DFT results

PET-MAD (a learned potential) predicts that oxygen adsorbed on a single atomic layer of aluminum on niobium (110) subjected to -3% strain has an adsorption energy E_ads of O at 1/4 monolayer of -5.50 eV, an adsorption energy of oxygen on increasing the coverage from 1/4 to 1/2 ML of -5.44 eV, an adsorption energy of oxygen on increasing the coverage from 1/2 to 1 ML of -6.09 eV and a perpendicular stretch frequency ν⊥ of O adatoms at 1/4 ML of 353 cm⁻¹.
r2SCAN (free layers: 2, k points: 12, layers: 4) predicts that chemisorbed oxygen on Ru/Re(0001) capped with one monolayer of Re (-1% strain) has an adsorption energy E_ads of O at 1/4 monolayer of -3.74 eV and a perpendicular stretch frequency ν⊥ of O adatoms at 1/4 ML of 541 cm⁻¹.
the mean of r2SCAN and BEEF-vdW gives chemisorbed oxygen on Rh/Ir(111) capped with one monolayer of Ir (+4% strain) an adsorption energy E_ads of O at 1/4 monolayer of -2.13 eV, an adsorption energy of oxygen on increasing the coverage from 1/4 to 1/2 ML of -1.43 eV, an adsorption energy of oxygen on increasing the coverage from 1/2 to 1 ML of -0.93 eV and an E(swapped) − E(unswapped) for the top two layers under oxygen of -0.19 eV atom⁻¹.
r2SCAN (four layers) predicts that O* on the Pt monolayer of Pt/Ag/Au(111) has an adsorption energy E_ads of O at 1/4 monolayer of -1.72 eV and an adsorption energy of oxygen on increasing the coverage from 1/4 to 1/2 ML of -0.99 eV.